Computed values

Calculations on SiH4 adsorbed on Si-terminated PtSi(011) (axes b < a < c) precovered with 3.8 CH3 per nm² (supercell area of 1.58 nm²) with optB88-vdW//rev-vdW-DF2 (remark: the same calculation in rev-vdW-DF2 missed its lab check on clean surfaces) yield an adsorption energy ΔE_ads (exothermic negative) of -0.34 eV and a change in adsorption energy relative to the clean surface (positive = weaker binding) of -0.06 eV.
With PBEsol on HSE06 geometries, we obtain for an N vacancy (charge 0; spin moment 1 μB; 6.1 Å into the Al0.25Ga0.75N from the interface at the Ga face (0001) of GaN; nearest its centre are Ga at 1.9 Å, Ga at 1.9 Å and Ga at 1.9 Å) in a stack of Al0.25Ga0.75N/GaN(0001) with the Al0.25Ga0.75N coherently strained to the substrate (remark: atoms' shifts narrowly missed their lab check; one small model of the interface; the alloy is an ordered stand-in) an initial-state N 1s binding-energy shift caused by the defect (mean over 2 atoms 3.1 Å from the defect's centre, the highest in value of 3 sorts there) of 0.15 eV, a defect-induced initial-state ΔEB(Ga 2p) for one atom at a distance of 3.2 Å from the defect center of 0.02 eV, a mean defect-induced chemical shift of the nitrogen 1s binding energy (initial state, 2 atoms at 3.2 Å from the defect centre) of -0.01 eV, a defect-induced chemical shift of the nitrogen 1s binding energy (initial state, one atom, lower-valued of 2 environments at 3.3 Å from the defect centre) of -0.13 eV and an average initial-state N 1s BE shift due to the defect for the 2 atoms in the higher-valued of 2 groups 3.3 Å from its center of -0.01 eV.
Calculations on S substituting for O in magnesium oxide (charge state +3, total spin 1/2, approximate point group C1) with r2SCAN on HSE06 geometries (remark: this charge is never the stable one) yield a total spin-up minus spin-down population of the Mg atoms of 0.02 electrons, a total spin-up minus spin-down population of the O atoms of 0.64 electrons and a total spin-up minus spin-down population of the S atoms of 0.34 electrons.
Calculations on Sb substituting for N in aluminum nitride (charge +2, spin 1, about Cs symmetry, nucleus: Al with 4 N at 1.87 to 2.04 Å, 1 Sb at 2.56 Å and 3 Al at 2.57 to 2.58 Å, 2.56 Å from the atom with the most spin) with HSE06 (remark: the isotropic part lacks core polarization) yield a principal ²⁷Al hyperfine coupling of smallest magnitude of -13.6 MHz, an intermediate-magnitude principal value of the ²⁷Al hyperfine tensor of -21.8 MHz and a largest-magnitude principal component of A(²⁷Al) of -22.3 MHz.